First-principles data

When CH₃O on γ-phase TiAl(110) with Al termination (A = 1.37 nm²) is calculated with rev-vdW-DF2 (remark: at best metastable in rev-vdW-DF2; may be far too high, as forms that rebuild the surface were set aside), the Φ(θ = 17.5 nm⁻²) is 3.38 eV and the layer-averaged Bader charge of the adsorbates at a surface density of 17.5 nm⁻² is -0.91 e.
When Pca2₁ Hf₀.₅Zr₀.₅O₂ with Mg on 3.12% and W on 3.12% of the cation sites (zero external stress, random alloy modelled by one Hf₁₅Zr₁₅MgWO₆₄ SQS) is calculated with HSE06, the direction-averaged clamped-strain static permittivity is 23.6, the static relative permittivity εr along the long axis a at constant strain is 20.2, the b-axis static k value at fixed strain is 25.4 and the static dielectric tensor component ε33 at fixed strain, with 3 along the polar axis c is 25.4.
When an ordered monolayer of the alkyne C8H6 (R-C≡CH → RCC* + ½ H2, R = phenyl) on Ru(0001) (clean surface) (grafting density 3.17 molecules/nm², 1 per simulation cell) is calculated with rev-vdW-DF2, the number of adsorbate–surface bonds averaged over the molecules is 6 per molecule and the mean molecule–substrate carbon–ruthenium bond distance is 2.21 Å.
We ran PBE0-D3(BJ)//ωB97X-D3(BJ) on the gas-phase dissociative electron attachment e⁻ + PhOMe → OPh⁻ + CH3 (parent molecule: anisole) (remark: not checked against measurements) and found that its reaction threshold energy from thermochemistry at 0 K is 0.48 eV.
When CsCl-type RuAl(110) with one adsorbed Si atom per cell (101 Å² surface cell) is calculated with PBEsol + Boltzmann transport (remark: the same calculation in r2SCAN missed its lab check on pure metals), the non-specularity 1 − p of electron scattering (0 if specular) is 0.561, the resistivity increase due to surface scattering times film thickness, per surface, for thick films, averaged over the direction of current flow is 6.10 μΩ cm nm, the (ρ_film − ρ0)·t/2 for a thick film with two identical surfaces, j ∥ [001] is 2.18 μΩ cm nm, the (ρ_film − ρ0)·t/2 for a thick film with two identical surfaces, j ∥ [11̄0] is 10.03 μΩ cm nm, the defect cross-section for diffuse scattering is 14.3 Å² and the defect-induced increase in the resistivity-thickness product, scaled to a defect density of 1 nm⁻² is 1.55 μΩ cm nm.
When a defect pair of an Al substitutional on Si and a H interstitial (Al(Si)–Hᵢ) in 4H-SiC (4H polytype, charge -1, spin 1/2, on the quasi-cubic site of Si, about Cs symmetry, nucleus: Si with 4 C at 1.85 to 1.90 Å, 3.89 Å from the atom with the most spin, mean of 2 alike) is calculated with r2SCAN on HSE06 geometries (remark: this charge is never the stable one), the N↑ − N↓ in the atom's Voronoi cell is 0.023 electrons.
We ran B3LYP-D4/C-PCM on the aqueous oxidation of the Si-Si bond of Si(OH)-Si at a corner of a ten-atom cage cut from silicon and capped with H, as on a (111) face (a cluster model of silicon) by peracetic acid (3 additional explicit water molecules, 1 M etchant, stepwise oxidation) (remark: this method missed its lab check) and found that its Gibbs free energy increase at 25 °C between the two points that define the ωB97M-V barrier is 84.6 kJ mol⁻¹.
When a single gas-phase pair of neutral Se and Te atoms (lowest electronic state found, unrestricted calculation) is calculated with scalar-relativistic MP2 (remark: unlike r2SCAN's), the 2M_S at R = 0.35 Å is 2.